formula; space group; case; theory; remark; result
gaseous Ga(NiPr2)3; -; -; PBE0-D3(BJ); -; "shortest Ga-N distance, centre to ligand 1.837 Å; longest Ga–N coordination distance at the Ga center 1.848 Å; IAO atomic charge at the Ga center 0.86 e; Bader partial charge on the Ga centre 1.68 e"
GaN; P63mc; wurtzite structure, in compression along [2-1-10], other stresses relaxed; r²SCAN; past the first instability in r2SCAN; "minimum Ga–N distance at maximum stress among atoms that are neighbors in the unstrained crystal 1.91 Å; length of the longest original Ga–N bond at the stress maximum 1.91 Å"
gaseous Ga(triaz)3; -; triaz: 1,3-diisopropyltriazenido; PBE0-D3(BJ); -; "shortest Ga-N distance, centre to ligand 2.043 Å; longest Ga–N coordination distance at the Ga center 2.095 Å; IAO atomic charge at the Ga center 0.65 e; Bader partial charge on the Ga centre 1.81 e"